First-principles data

interstitial Cu in amorphous LaAlO3, εF = Eg/2, referenced to the VBM
functional: DD-PBE0 on r²SCAN geometries
remark: not checked against measurements; a learned potential made the glass
most stable charge state: 1 e

the gas-phase dissociative electron attachment e⁻ + SbHMe2 → SbMe2⁻ + H
functional: CCSD(T)//ωB97X-D3(BJ)
remark: not checked against measurements
thermochemical threshold energy at 0 K: 1.90 eV

quartz-type germanium dioxide, F_i
functional: hybrid DFT (HSE06)
remark: this charge state isn't settled
distance from the F atom to its nearest neighbour, Ge (charge +1): 1.84 Å
distance from the F atom to its nearest neighbour, Ge (charge 0): 1.81 Å
distance from the F atom to its nearest neighbour, Ge (charge -1): 1.98 Å

reaction AlH2(Me-amd)* → AlH(Me-amd)* + H* on Al/Co-terminated CoAl(110), Me-amd: N,N'-dimethylacetamidinate
functional: harmonic transition-state theory on rev-vdW-DF2
remark: this method missed its lab check on barriers
log10 of the backward rate constant in s⁻¹ (300 °C, per site at unit coverages): 11.9
log10 of the reaction probability per collision from the gas (300 °C): 0.0

amorphous Ga-Zn oxide (Ga:Zn = 2:1), O atom (neighbours Ga at 1.86 Å (which has 3 O), Ga at 1.87 Å (4 O), Ga at 2.06 Å (5 O); 2.69 Å from the defect) at an O vacancy holding one H (charge 0; as H on metal; the missing O was bonded to 2 Ga and 1 Zn; nearest metals Ga at 1.6 Å, Ga at 1.8 Å, Zn at 2.1 Å, Ga at 3.2 Å and Ga at 3.3 Å)
functional: LAK on r²SCAN geometries
remark: not checked against measurements; a learned potential made the glass; this form is never the stable one in HSE06
isotropic ¹⁷O hyperfine coupling: -53.3 MHz
principal ¹⁷O hyperfine value (smallest in size): -39.7 MHz
principal ¹⁷O hyperfine value (middle in size): -40.1 MHz
principal ¹⁷O hyperfine value (largest in size): -80.1 MHz

a-TiO2 with an OH site density of 4.1 sites/nm², reaction O-[C5H13O2Si]* + MoCl5 → O-MoCl4* + [C5H13O2Si]Cl at a full inhibitor layer of trimethoxy(propyl)silane (bound by Si(nPr)(OMe)3 + H* → SiC5H13O2* + CH4O; 2.0 per nm²), 1.46 nm² supercell, gas pressure 10 Pa
functional: transition-state theory on rev-vdW-DF2//r²SCAN+rVV10
remark: not checked against measurements; an unconfirmed saddle; one patch of a glass that a learned potential made; with estimated vibrations
log10 of the rate constant of the reaction from the adsorbed state in s⁻¹ (400 °C): -0.1

amorphous multicomponent oxide with In, Ga and Zn cations in a mole ratio of 2:1:1, In atom (with a share of the trapped electrons; neighbours O at 2.17, 2.30, 2.33, 2.36 and 2.43 Å; nearest metal Ga at 2.76 Å; 2.96 Å from the defect) at interstitial H (charge -1; as a hydroxyl; nearest metals Zn at 2.5 Å, Ga at 2.8 Å, In at 2.8 Å, In at 3.0 Å and In at 3.0 Å)
functional: LAK on r²SCAN geometries
remark: such values missed their lab check, which had only other elements; a learned potential made the glass; it may ionize in a larger cell; metals trap two of the electrons, and in HSE06 such forms are almost never as stable as charge +1
quadrupole coupling C_Q of ¹¹⁵In: -251 MHz
field-gradient asymmetry η: 0.42

clean Rh(111), reaction MoF6 → MoF5* + F* (dissociative adsorption), 0.99 nm² simulation cell
functional: transition-state theory on rev-vdW-DF2//r²SCAN+rVV10
remark: r2SCAN+rVV10 missed its lab check on barriers; its electronic state is in doubt; r2SCAN+rVV10's magnetism here may be an artefact
log10 of the rate of crossing the barrier in s⁻¹ (from the gas at 1 Torr, per free site, 400 °C): 4.2
log10 of the rate constant of crossing the barrier in s⁻¹ (from the adsorbed state, 100 °C): 6.1
log10 of the rate constant of crossing the barrier in s⁻¹ (from the adsorbed state, 200 °C): 7.2
log10 of the rate constant of crossing the barrier in s⁻¹ (from the adsorbed state, 300 °C): 8.0
log10 of the rate constant of crossing the barrier in s⁻¹ (from the adsorbed state, 400 °C): 8.5

hafnon (hafnium silicate), Cl_i, at the chemical-potential limit giving the lowest formation energy, Δμ(Cl) = -1.2 eV (elemental reference)
functional: r²SCAN with HSE06 band edges
remark: a lower state may be missing; the guest may have taken a host atom's site; not checked against measurements
formation energy with Fermi level at valence band top (charge -3): 21.93 eV

gaseous TiF4(SMe2), name: (dimethyl sulfide)tetrafluorotitanium
functional: ωB97X-D3(BJ)
Hirshfeld charge on the Ti atom: 0.67 e
Hirshfeld charge on each F atom: -0.23 e
Hirshfeld charge on the dimethyl sulfide ligand: 0.27 e

amorphous In-Ga-Zn oxide (In:Ga:Zn = 3:1:1), O atom (bonded to 4 In at 2.11 to 2.18 Å), defect-free, quenched sample 4
functional: LAK on r²SCAN geometries
remark: such values missed their lab check; a learned potential made the glass
quadrupole coupling C_Q of ¹⁷O: -2.29 MHz

gas-phase reaction ZnH2 + H2O → ZnH(OH) + H2
functional: transition-state theory on CCSD(T)//PBE0-D3(BJ)
remark: not checked against measurements; the barrier from the reactants' complex may be much higher
log10 of the rate per molecule in s⁻¹ under 100 Pa of the co-reactant (200 °C): -3.2
log10 of the rate per molecule in s⁻¹ under 100 Pa of the co-reactant (300 °C): -1.8
log10 of the rate per molecule in s⁻¹ under 100 Pa of the co-reactant (400 °C): -0.9

HZO [Pc], La_Hf, polar orthorhombic phase, Hf and Zr in alternate (001) planes, charge 0, spin 1/2, about C1 symmetry, nucleus: Zr with 7 O at 2.05 to 2.23 Å, 3.18 Å from the atom with the most spin
functional: hybrid DFT (HSE06)
remark: a lower, rearranged state exists; the defect's images may have set the spin's place; the isotropic part is numerically unsure by about 3 MHz; the isotropic part lacks core polarization
isotropic ⁹¹Zr hyperfine coupling a: 5.15 MHz

bare Ru(0001), (cyclopentadienyl)trimethoxohafnium adsorbed on a full inhibitor layer of butanethiol (bound by BuSH → C4H9S* + ½ H2; 5.7 per nm²), less one molecule per cell,, 1.57 nm² cell, gas at 10 Pa
functional: transition-state theory on rev-vdW-DF2//r²SCAN+rVV10
remark: not checked against measurements; with estimated vibrations
log10 of the equilibrium fractional coverage by the intact molecule, ignoring reactions (250 °C): -10.1

the gas-phase dissociation CHFClBr⁻ (in loosely held pieces) → CFClBr⁻ + H
functional: ωB97M-V//ωB97X-D3(BJ)
remark: not checked against measurements
dissociation energy at 0 K: 2.93 eV

bare RuAl(110), C atom (bonded to 3 H and Al) of intact adsorbed AlMe2Cl, coverage 1.00 per nm²
functional: PBEsol ΔSCF on r²SCAN+rVV10 geometries
remark: not checked against measurements; at best metastable, as a reacted form is lower
core-level C 1s binding-energy shift (relative to C bonded to 3 H and Al in gaseous AlMe2Cl, after adding the adsorbate-free surface's work function): -2.06 eV